DFT results

| Crystal | Space group | Case | Theory | Remark | Result | experiment |
|---|---|---|---|---|---|---|
| MgAl5 | - | (010) film, about 7 Å thick ({110} on the underlying cubic axes) | LDA | - | E_vac − EF 4.0 eV | - |
| CsTiCl3 | Pm-3m | - | PBEsol | not the ground state | net magnetic moment μ 0.4 μB per atom | - |
| Co3Fe | Pm-3m | (111) surface plane, 8.0 Å film | PBE | doubtful | net magnetic moment μ 1.9 μB per atom | - |
| Sr2LaIn | Fm-3m | - | PBE | - | formation energy from the elements 0.0 eV/atom | - |
| CaMg2Sb2 | P-3m1 | (0001) surface plane, 15.2 Å film | RPBE | doubtful: it includes the strain energy of another functional's geometry | surface energy 0.5 J/m^2 | - |
| ordered In0.25Al0.75N | P3m1 | V(N)^{0} (site 1 of 8), 48-atom cell, from the pure elements | PET-OMat-S (machine-learned potential) | - | E_form 3.6 eV | - |
| wurtzite MgO | P63mc | - | HSE06 | - | calculated band gap 5.1 eV | MgO (Fm-3m): band gap = 7.7 eV (direct, optical) |
| H5As3O10 | P-1 | nanosheet, 2 layers | PBEsol+D3(BJ) | - | electron affinity 3.8 eV | - |
| ordered Sn0.375Si0.625 | Amm2 | In(Sn) (site 2 of 3), 1 in 12 | r2SCAN | - | energy of substitution 0.1 eV | - |
| Li3Ag | Fm-3m | V(Li)^{0} (next to 8 Li), 32-atom cell, Ag-rich | optB88-vdW | doubtful: it includes the strain energy of another functional's geometry | E_form 0.1 eV | - |
| CoCuAl2 | Pmn21 | (010) surface plane, 9.4 Å film | PBEsol | - | surface energy 1.7 J/m^2 | - |
| MoN | P3m1 | C(N), 1 in 18 | PBE | - | average DOS within approximately ±0.4 eV of the Fermi level 0.544 states/eV per atom | - |